Calculated properties

| crystal | symmetry | system | functional | remark | result |
|---|---|---|---|---|---|
| monoclinic HfO2 | P21/c | Ta_Hf-Al_Hf associate, charge +1, spin 1/2, about C1 symmetry, nucleus: Hf with 7 O at 2.03 to 2.28 Å, 2.28 Å from the atom with the most spin | r²SCAN on HSE06 geometries | a lower, rearranged state exists | net spin on the atom (in its Voronoi cell) -0.012 electrons |
| diamond cubic Si | - | Ge_Si-Au_Si associate, charge +1, spin 1, about Cs symmetry, nucleus: Si with 4 Si at 2.35 to 2.36 Å, 5.87 Å from the atom with the most spin | PBEsol on HSE06 geometries | the ground state is unsure | net spin on the atom (in its Voronoi cell) 0.026 electrons |
| Si2N2O | Cmc21 | Sc on Si's site, charge 0, spin 1/2, about C1 symmetry, nucleus: Sc with 1 O at 1.87 Å and 4 N at 1.98 to 2.86 Å, part of the defect, 2.19 Å from the atom with the most spin | r²SCAN on HSE06 geometries | - | net spin on the atom (in its Voronoi cell) -0.012 electrons |
| 4H-SiC | P63mc | Ti_Si-Cl_C associate, 4H polytype, charge -1, spin 1, on the quasi-cubic site of C and the quasi-cubic site of Si, about Cs symmetry, nucleus: Ti with 4 C at 2.05 to 2.47 Å and 1 Cl at 2.37 Å, part of the defect and with the most spin | r²SCAN on HSE06 geometries | - | net spin on the atom (in its Voronoi cell) 1.192 electrons |
| zinc-blende SiGe | - | Va_Si-Sn_Ge associate, an ordered alloy, charge -1, spin 1/2, about Cs symmetry, nucleus: Sn with 3 Si at 2.73 Å and 3 Ge at 2.94 to 3.02 Å, part of the defect, 3.02 Å from the atom with the most spin | PBEsol on HSE06 geometries | sensitive to the k-mesh | net spin on the atom (in its Voronoi cell) 0.013 electrons |
| Hf1 O4 Zr1 | Pc | W_Hf-Si_Hf associate, polar orthorhombic phase, Hf and Zr in alternate (001) planes, charge 0, spin 1, about C1 symmetry, nucleus: Zr with 7 O at 2.11 to 2.30 Å, 3.36 Å from the atom with the most spin | PBEsol on HSE06 geometries | - | net spin on the atom (in its Voronoi cell) 0.018 electrons |
| HfSiO4 | I41/amd | La on Hf's site next to a vacancy of O, charge +2, spin 1/2, about C1 symmetry, nucleus: Si with 4 O at 1.60 to 1.65 Å, 1.65 Å from the atom with the most spin | PBEsol on HSE06 geometries | the defect's images may have set the spin's place | net spin on the atom (in its Voronoi cell) -0.006 electrons |
| tetragonal rutile SnO2 | - | Va_O-Ga_Sn associate, charge +2, spin 1/2, about Cs symmetry, nucleus: Sn with 6 O at 2.02 to 2.21 Å, 2.21 Å from the atom with the most spin | HSE06 | - | net spin on the atom (in its Voronoi cell) -0.006 electrons; net s spin on the atom (in its PAW sphere) -0.003 electrons; net p spin on the atom (in its PAW sphere) -0.006 electrons; net d spin on the atom (in its PAW sphere) -0.002 electrons; net f spin on the atom (in its PAW sphere) 0.001 electrons |
| diamond-cubic Ge | Fd-3m | Ga on Ge's site next to a vacancy of Ge, at the measured lattice, charge 0, spin 1/2, about Cs symmetry, nucleus: Ga with 3 Ge at 2.42 to 2.43 Å, part of the defect, 3.98 Å from the atom with the most spin | PBEsol on HSE06 geometries | sensitive to the k-mesh | net spin on the atom (in its Voronoi cell) 0.012 electrons |
| zinc-blende GaP | F-43m | H_i-Zn_Ga associate, charge -1, spin 1/2, about Cs symmetry, nucleus: Ga with 4 P at 2.34 to 2.37 Å and 1 H at 2.54 Å, 3.85 Å from the atom with the most spin, mean of 2 alike | DD-PBE0 on HSE06 geometries | this charge is never the stable one | net spin on the atom (in its Voronoi cell) 0.019 electrons |
| rutile GeO2 | P42/mnm | Pt_Ge, charge +1, spin 1/2, about D2h symmetry, nucleus: O with 1 Pt at 1.91 Å and 2 Ge at 1.92 Å, 1.91 Å from the atom with the most spin, mean of 2 alike | r²SCAN on HSE06 geometries | - | net spin on the atom (in its Voronoi cell) 0.133 electrons |
| monoclinic ZrO2 | P21/c | Nb on Zr's site next to a vacancy of O, charge -2, spin 1/2, on the O site with 4 Zr at a mean 2.21 Å, about C1 symmetry, nucleus: Zr with 6 O at 2.02 to 2.35 Å, 3.13 Å from the atom with the most spin | DD-PBE0 on HSE06 geometries | - | net spin on the atom (in its Voronoi cell) -0.041 electrons |